BBe$_8$C$_3$ (space group Pm-3m, no. 221), spin-orbit: if heavy / r²SCAN / logarithmic mean energy of the phonons that couple 66.9 meV / London penetration depth without defects in r2SCAN, with any correction for spin-orbit coupling 47 nm / coherence length without defects in r2SCAN, with any correction for spin-orbit coupling 440 nm / spread of the superconducting gap over the Fermi surface in r2SCAN, with any correction for spin-orbit coupling 21 % / product of λ and the phonons' mean square energy in r2SCAN, with any correction for spin-orbit coupling 2114 meV²